{"compound": "ordered Zr₀.₅Ti₀.₅Si", "space_group": "Pmc2₁", "system": "neutral titanium vacancy, 32-atom supercell, referenced to the pure elements", "method": "DFT (r2SCAN)", "defect formation enthalpy ΔH_f [eV]": 3.48}
{"compound": "ordered Ge₀.₅Si₀.₅O₂", "space_group": "Cmmm", "system": "neutral germanium vacancy, 24-atom supercell, referenced to the pure elements", "method": "DFT (LDA)", "remark": "doubtful: it includes the strain energy of another functional's geometry", "defect formation enthalpy ΔH_f [eV]": 11.60}
{"compound": "HfTi2Nb2N5", "space_group": "C2/m", "system": "neutral Hf-on-Nb antisite, 30-atom cell, from the pure elements", "method": "DFT-PBEsol", "remark": "doubtful", "defect formation enthalpy ΔH_f [eV]": -1.48}
{"compound": "AuCu3-type Sn₃Y", "system": "neutral yttrium-on-tin antisite, 32-atom supercell, Y-rich conditions", "method": "SevenNet-0 (machine-learned potential)", "defect formation enthalpy ΔH_f [eV]": -2.05}
{"compound": "ordered Hf₀.₇₅Zr₀.₂₅Se₂", "space_group": "P2/m", "system": "neutral hafnium vacancy (site 1 of 3), 24-atom supercell, referenced to the pure elements", "method": "PBE+D3(BJ)", "defect formation enthalpy ΔH_f [eV]": 7.13}
{"compound": "ordered Ga₁.₅Al₀.₅O₃", "space_group": "Cm", "system": "neutral gallium vacancy (site 2 of 3), 40-atom supercell, referenced to the pure elements", "method": "optB86b-vdW", "remark": "doubtful: it includes the strain energy of another functional's geometry", "defect formation enthalpy ΔH_f [eV]": 9.38}
{"compound": "ordered Mg₀.₅Zn₀.₅S₀.₅Se₀.₅", "space_group": "P3m1", "system": "neutral selenium vacancy (next to 4 Mg), 48-atom supercell, referenced to the pure elements", "method": "DFT (r2SCAN)", "defect formation enthalpy ΔH_f [eV]": 4.19}
{"compound": "Bi₂Te₂Se", "space_group": "R3m", "system": "neutral bismuth vacancy (next to 3 Se and 3 Te), 35-atom supercell, referenced to the pure elements", "method": "PBE+D3(BJ)", "remark": "doubtful", "defect formation enthalpy ΔH_f [eV]": 2.71}
{"compound": "ordered PtS₀.₄Se₁.₆", "space_group": "P1", "system": "neutral sulfur vacancy (site 1 of 2), 30-atom supercell, referenced to the pure elements", "method": "PET-MAD-S 1.6 (machine-learned potential)", "remark": "doubtful: it includes the strain energy of another functional's geometry", "defect formation enthalpy ΔH_f [eV]": 2.19}
{"compound": "HgZnSiSe4", "space_group": "I-4", "system": "neutral Si-on-Se antisite, 35-atom cell, from the pure elements", "method": "DFT-PBE", "defect formation enthalpy ΔH_f [eV]": 2.11}
{"compound": "ordered Ge₀.₁₂₅Si₀.₈₇₅", "space_group": "R3", "system": "neutral silicon-on-germanium antisite, 32-atom supercell, Si-rich conditions", "method": "DFT-PBE", "defect formation enthalpy ΔH_f [eV]": 1.27}
{"compound": "MgCd2STe2", "space_group": "I-4m2", "system": "neutral H interstitial, 30-atom cell, from the pure elements", "method": "DFT-PBE", "defect formation enthalpy ΔH_f [eV]": 1.43}